First-principles data

formula; symmetry; theory; remark; energy relative to the Pnma structure [meV/atom]
NiSi; Pmmn; GGA-PBEsol; doubtful: it includes the strain energy of another functional's geometry; 43.76